Simulation summary

compound  space group  case  theory  remark  result
alpha-GaN  -  Ca–Li complex (Ca<sub>Ga</sub>–Li<sub>Ga</sub>), charge -2, Cs symmetry, local vibrational mode: the 5th highest of 5 found about its light atoms, in a phonon gap  DFT (r2SCAN)  its lab check passed, but had no case like this; the defect has a further local mode, which wasn't calculated; further local modes may be missing  harmonic isotope shift for ⁷Li → ⁶Li substitution at the defect Li site 11.4 1/cm
amorphous SiOCN containing 11 atomic percent hydrogen (modeled as Si<sub>40</sub>O<sub>40</sub>N<sub>18</sub>C<sub>10</sub>H<sub>14</sub>)  -  reaction Si-N + H2O → Si-OH + H-N of one molecule with one Si-N bond, single site selected for low E<sub>TS</sub>, d(Si–N) = 1.68 Å, attacked Si bonded to 3 O + 1 N, leaving N to 1 H + 2 Si at θ = 118°, 125° from this bond  r2SCAN+rVV10  this method missed its lab check on reaction energies; the glass is a bond-switching model; the attacked bond doesn't fully break  E(product) − E(empty glass) − E(free molecule) -1.09 eV
gas-phase dissociation Ru(EtCp)Me(CO) → RuMe(CO) + EtCp  -  -  PBE0-D3(BJ)//ωB97X-D3(BJ)  not checked against measurements  bond dissociation energy at 0 K 3.67 eV
beta-Ga<sub>2</sub>O<sub>3</sub>  -  Ge–vacancy complex (Ge<sub>Ga</sub>–V<sub>Ga</sub>), global-minimum configuration found for each charge state  DD-r2SCAN  not checked against measurements  V<sub>rel</sub> (q = 0) -6.4 Å³
aqueous cleavage of the Si-Cl bond of Si(OSiH3)(OH)2-Cl (a cluster model of SiO2 with leftover Cl) by acid hydrolysis with H3O⁺  -  associative pathway, 3 additional explicit waters, etchant concentration 1 mol/L  DLPNO-CCSD(T)/CBS//B3LYP-D4 plus ωB97M-V/SMD solvation  this method missed its lab check; probably too high, as the hydronium must stay beside the bond  effective activation Gibbs energy at 25 °C (maximum rise above the lowest preceding minimum, reactants included) 72.0 kJ mol⁻¹; log₁₀(k<sub>TST</sub>/s⁻¹) per bond (25 °C, [etchant] = 1 M) 0.2
amorphous In-Ga-Zn-O (In:Ga:Zn = 1:2:1)  -  O atom (bonded to 2 Ga and 1 Zn; 2.76 Å from the defect) at an O vacancy holding one H (charge -1; as H on metal; the missing O was bonded to 3 Ga; nearest metals Ga at 1.4 Å, Zn at 2.0 Å, Ga at 2.3 Å, Zn at 3.0 Å and Ga at 3.2 Å)  LAK on r2SCAN geometries  such values missed their lab check; a learned potential made the glass; metals trap two of the electrons, and in HSE06 such forms are almost never as stable as charge +1  C_Q (e²qQ/h) of ¹⁷O 4.87 MHz
Cu(100) slab  -  -  DFT (PBEsol)  -  work function Φ 4.63 eV
scission of the Si-N bond of Si(OH)F<sub>2</sub>-NHSiH<sub>3</sub> (a Si3N4 model cluster) by HF<sub>2</sub>⁻ in aqueous solution  -  associative pathway, 3 additional explicit waters, etchant concentration 1 mol/L  PBE0-D3(BJ)/SMD//B3LYP-D4  this method missed its lab check; the change with temperature is unreliable; ωB97M-V's Si-N barriers are far below those from measured etch rates  log₁₀(k<sub>TST</sub>/s⁻¹) per bond (80 °C, [etchant] = 1 M) 7.4
W at the Ru(0001)/Si-terminated 3C-SiC(111) coincidence interface  -  one solute atom per 0.76 nm², with SiC strained 1.4% and 1.4% to fit a 4:3 surface-cell match at 30° rotation  RPBE  the same calculation in r2SCAN missed its lab check; an idealized interface, with no sites tried inside the SiC  Rice-Wang embrittlement energy per solute atom, signed negative for embrittlers and positive for cohesion enhancers, solute ending up on the Ru fracture surface -0.05 eV
the gas-phase dissociative ionization e⁻ + CF2CFCF2 → CF2=C=CF2 + F⁺ + 2 e⁻  -  parent molecule: pentafluoroallyl radical  B2GP-PLYP-D3(BJ)//ωB97X-D3(BJ)  not checked against measurements  thermochemical threshold at 0 K 19.97 eV
Si  Fd-3m  interstitial Si at the 90° Shockley partial, Burgers vector 1/6⟨112⟩, line along ⟨110⟩, glide plane (111), core structure: glide set, with the double-period reconstruction, one defect per 15.4 Å of line  DFT (r2SCAN)  -  distance r from the core center, most stable site, charge state 0 0.2 angstrom; ΔV/V (Voronoi) of its most favorable site in the clean core (q = 0) 0.8 %
gas-phase dissociative ionization e⁻ + Ru(EtCp)Me(CO)2 → Ru(EtCp)(CO)2⁺ (rearranged) + CH3 + 2 e⁻  -  -  PBE0-D3(BJ)//ωB97X-D3(BJ)  not checked against measurements  thermochemical threshold at 0 K 8.95 eV
reaction Ir(cod)* → Ir(cyclo[CCH2CH2CHCHCH2CH2CH])* + H* on Ir(211)  -  cod: 1,5-cyclooctadiene  harmonic transition-state theory on optB88-vdW//rev-vdW-DF2  the same calculation in rev-vdW-DF2 missed its lab check on barriers  base-10 logarithm of the forward reaction rate constant in s⁻¹ at 200 °C 10.8; base-10 logarithm of the forward reaction rate constant in s⁻¹ at 300 °C 11.1; base-10 logarithm of the forward reaction rate constant in s⁻¹ at 400 °C 11.3; log₁₀(k_−1/s⁻¹), reverse step, per site with θ = 1 for each reacting adsorbate, T = 300 °C 6.0
hydrogen-terminated In<sub>0.25</sub>Ga<sub>0.75</sub>N(000-1) surface  -  reaction Mg(C5H5)2(g) + H* → MgC5H5* + C5H6(g) (exchange with a surface group; the molecule's C atom bonds to the surface group's H atom, and the rest of the molecule stays on the surface) at a surface N atom, H on 3 of every 4 surface atoms, 1.11 nm² slab cell  rev-vdW-DF2//r2SCAN+rVV10  not checked against measurements; a higher saddle may lie on the way; a lower path may exist; one random arrangement of the alloy  activation energy with respect to the adsorbed reactant 2.31 eV; TS energy vs. separated reactants 1.30 eV; reverse activation energy from the adsorbed products 1.70 eV; overall energy barrier including desorption (largest rise from any state to a later one) 2.31 eV
4H-SiC  P63mc  S on C's site, 4H polytype, hexagonal (h) C site, charge +2, no free-carrier scattering, averaged over directions  r2SCAN + T-matrix and Boltzmann transport  this method missed its lab check on dopants that give free carriers; the defect's scattering is probably a little low  number density of defects degrading the 300 K lattice thermal conductivity by 10% 1.2e+19 cm⁻³; number density of defects degrading the 300 K lattice thermal conductivity by 50% 3.1e+20 cm⁻³
Al<sub>0.75</sub>Sc<sub>0.25</sub>N (wurtzite), Ga content 16.7% of cation sites  -  (0001) film, ε<sub>xx</sub> = ε<sub>yy</sub> = +2%, single SQS cell (Al<sub>28</sub>Sc<sub>12</sub>Ga<sub>8</sub>N<sub>48</sub>)  r2SCAN+rVV10  -  mean basal-plane Born effective charge of Al (⊥ c) 2.62 e; mean Z*<sub>∥</sub>(Al), parallel to c 2.75 e; mean basal-plane Born effective charge of Ga (⊥ c) 2.68 e; mean Z*<sub>∥</sub>(Ga), parallel to c 2.83 e; mean basal-plane Born effective charge of Sc (⊥ c) 2.97 e; mean Z*<sub>∥</sub>(Sc), parallel to c 3.35 e
the reaction O2* → 2 O* on Si-terminated Mo5Si3(110)  -  -  RPBE//rev-vdW-DF2  it probably has a faster way to split  energy barrier for the surface reaction from the adsorbed initial state 0.05 eV; TS energy vs. gas-phase reactant -2.14 eV
Si<sub>0.5</sub>Ge<sub>0.5</sub>(100)-2×1 capped with one H per dimer atom  -  etch step (*Ge)2GeF2 + HF(g) → (*Ge)GeF3 + *GeH (HF breaking the Ge-Ge back bond; once the site has reacted with 1 HF), surface area of 1.22 nm² per cell  transition-state theory on ωB97M-V//r2SCAN+rVV10 with a CCSD(T) cluster correction  r2SCAN+rVV10 missed its lab check on barriers; one random arrangement of the alloy  log10 of the reaction rate per free site (s⁻¹) from the gas at 1 Torr and 25 °C -26.6; log10 of the reaction rate per free site (s⁻¹) from the gas at 1 Torr and 250 °C -13.9; log10 of the reaction rate per free site (s⁻¹) from the gas at 1 Torr and 600 °C -7.0; log10 of the rate constant (s⁻¹) from the adsorbed state at 25 °C -23.2; log10 of the rate constant (s⁻¹) from the adsorbed state at 250 °C -7.8; log10 of the rate constant (s⁻¹) from the adsorbed state at 600 °C 0.4
zinc-blende InP  F-43m  Er on In's site, in the growth that favours it most, with chemical potentials relative to the elements of -2.98 eV for Er and 0 eV for In  r2SCAN+rVV10 with HSE06 band edges  the guest's 4f shell is frozen; not checked against measurements  formation energy at the VBM for charge state 0 1.66 eV; defect formation energy at mid-gap 1.66 eV
H solute at the Σ9(114)[1-10] STGB in fcc Rh  -  one segregated atom for every 1.23 nm² of boundary  DFT (PBEsol)  only its sign in r2SCAN was checked against measurements; the fracture surfaces are metastable  change in Griffith work of interfacial separation per solute atom (Rice-Wang, negative if embrittling), solute at the energetically preferred site on either fracture surface -0.65 eV
a-Si<sub>3</sub>N<sub>4</sub> with 4.3 NH<sub>2</sub>/nm² and 4.3 NH/nm²  -  reaction [C5H7O2]* + Mo(MeCp)(CO)2(NO) → [C5H7O2]Mo(MeCp)(CO)(NO)* + CO (Mo(MeCp)(CO)2(NO) = dicarbonyl(methylcyclopentadienyl)(nitrosyl)molybdenum) at a full inhibitor layer of acetylacetone (enol) (bound by Hacac + NH2* → C5H7O2* + NH3; 3.4 per nm²), less one molecule per cell,, A = 1.16 nm² per cell  r2SCAN+rVV10  an unconfirmed saddle; one patch of a glass that a learned potential made; the slab has a lower form  partial charge of the reacting O atom at the transition state from Bader analysis -1.20 e; partial charge of the reacting Mo atom at the transition state from Bader analysis 1.71 e; partial charge of the reacting C atom at the transition state from Bader analysis 0.98 e
O-precovered Ru(0001) (θ_O = 0.25 ML, hcp hollows, 2×2) with Cl adsorbed at 4.0 atoms/nm²  -  reaction 1/2 Cl2(g) → Cl(surface), surface area of 1.01 nm² per cell  rev-vdW-DF2//r2SCAN+rVV10  r2SCAN+rVV10 missed its lab check; a rebuilt layer, which a real surface needn't reach  mean energy change of the reaction on going from zero to this coverage -2.12 eV
reaction TaO<sub>2</sub>(OH)(g) + e⁻ → TaO(OH)⁺(g) + O⁻(g) + e⁻  -  -  CCSD(T)//ωB97X-D3(BJ)  not checked against measurements  thermochemical threshold at 0 K 12.83 eV
single substitutional Pt impurity in the surface plane of W(110)  -  -  rev-vdW-DF2  this method missed its lab check on pure metals  Pt_W defect formation energy with chemical potentials from solid Pt and solid W -0.82 eV; E<sub>seg</sub> (vs. equivalent site 4.4 Å deep, negative when this site is preferred) -1.67 eV